* regular In-O bond near the interface of amorphous Al₂O₃ on bixbyite In₂O₃(001), 0.6 Å into the bixbyite In2O3 from interface 2, total charge 0, reaction: In-O + H2 → In-H + H-O: HISS + transition-state theory with a kT/h prefactor (remark: one path at one site in one model; not checked against measurements) decadic logarithm of the forward rate constant in 1/s, corrected for zero-point energy, at 125 °C -4.1, decadic logarithm of the forward rate constant in 1/s, corrected for zero-point energy, at 400 °C 3.1
* SiO₂ on a Si(001) substrate, Si dangling bond (backed by three Si, a model of the Pb1 centre) near the interface, 0.6 Å into the Si from interface 2, total charge 0, reaction: Si• + H2 → Si-H + H: HISS + transition-state theory with a kT/h prefactor (remark: one path at one site in one model; the same calculation in HSE06 missed its lab check) decadic logarithm of the forward rate constant in 1/s, corrected for zero-point energy, at 125 °C 1.7, decadic logarithm of the forward rate constant in 1/s, corrected for zero-point energy, at 400 °C 6.5
* regular In-O bond near the a-HfO₂/a-InGaZn₄O₇ interface, 0.7 Å into the amorphous InGaZn4O7 from interface 2, total charge 0, reaction: among the atoms of In-O + H2O, a step that breaks Zn-O, O-Hf, Hf-O, Hf-O and O-H and forms In-O, Zn-O, Hf-O and O-H: r²SCAN+rVV10 + transition-state theory with a kT/h prefactor (remark: one path at one site in one model; a more direct path may be much lower; not checked against measurements) decadic logarithm of the forward rate constant in 1/s, corrected for zero-point energy, at 125 °C 7.6, decadic logarithm of the forward rate constant in 1/s, corrected for zero-point energy, at 400 °C 10.0, log10 k_r (s⁻¹, ZPE-corrected, T = 125 °C) 7.6, log10 k_r (s⁻¹, ZPE-corrected, T = 400 °C) 10.0
* In dangling bond (back-bonded to two P and one O) near the Al₂O₃/In-terminated InP(001) interface, 0.5 Å into the InP from interface 1, the upper cation-terminated (001) face of InP against Al2O3, total charge 0, reaction: In• + H2 → In-H + H: r²SCAN + transition-state theory with a kT/h prefactor (remark: one path at one site in one model; the released atom ends up bonded, not free; not checked against measurements) decadic logarithm of the forward rate constant in 1/s, corrected for zero-point energy, at 125 °C -1.0, decadic logarithm of the forward rate constant in 1/s, corrected for zero-point energy, at 400 °C 4.9
* non-defect Ge–Ge bond near the interface of Ge(001) covered by GeO₂, 1.1 Å into the Ge from interface 1, total charge 0, reaction: Ge-Ge + H2 → Ge-H + H-Ge: RPBE + transition-state theory with a kT/h prefactor (remark: one path at one site in one model; the reactants have a lower arrangement; not checked against measurements) decadic logarithm of the forward rate constant in 1/s, corrected for zero-point energy, at 125 °C -12.0, decadic logarithm of the forward rate constant in 1/s, corrected for zero-point energy, at 400 °C -1.6
* V_O near the a-SiO₂/a-InGaZnO₄ interface, 6.3 Å into the amorphous InGaZnO4 from interface 2, total charge +1, reaction: H in the O vacancy → the vacancy + H on a nearby anion: HISS + transition-state theory with a kT/h prefactor (remark: one path at one site in one model; not checked against measurements) decadic logarithm of the forward rate constant in 1/s, corrected for zero-point energy, at 125 °C -6.7, decadic logarithm of the forward rate constant in 1/s, corrected for zero-point energy, at 400 °C 1.5, log10 k_r (s⁻¹, ZPE-corrected, T = 125 °C) 3.5, log10 k_r (s⁻¹, ZPE-corrected, T = 400 °C) 7.6
* threefold-coordinated N with a dangling bond (bonded to three Ga) near SiO₂/Al₀.₂₅Ga₀.₇₅N interfaces on polar Al₀.₂₅Ga₀.₇₅N faces, 0.9 Å into the Al0.25Ga0.75N from interface 2, the N face, (000-1), of Al0.25Ga0.75N against SiO2, total charge 0, reaction: N• + H2 → N-H + H: LC-ωPBE + transition-state theory with a kT/h prefactor (remark: one path at one site in one model; a route with other bond changes is lower; a higher saddle may be missing; not checked against measurements) decadic logarithm of the forward rate constant in 1/s, corrected for zero-point energy, at 125 °C -2.0, decadic logarithm of the forward rate constant in 1/s, corrected for zero-point energy, at 400 °C 4.3, log10 k_r (s⁻¹, ZPE-corrected, T = 125 °C) -8.4, log10 k_r (s⁻¹, ZPE-corrected, T = 400 °C) 0.6
* Si dangling orbital (•Si≡Ge2O) in the near-interface region of HfO₂/SiO₂ on (001)-oriented Si₀.₇₅Ge₀.₂₅ strained to the Si lattice, 0.4 Å into the Si0.75Ge0.25 from interface 4, the lower (001) face of Si0.75Ge0.25 against SiO2, total charge -1, reaction: Si-H + H in a bond of the channel → bare Si + H2: HSE06 + transition-state theory with a kT/h prefactor (remark: one path at one site in one model; the bonds that change differ from those named; this method missed its lab check) decadic logarithm of the forward rate constant in 1/s, corrected for zero-point energy, at 125 °C -4.7, decadic logarithm of the forward rate constant in 1/s, corrected for zero-point energy, at 400 °C 2.7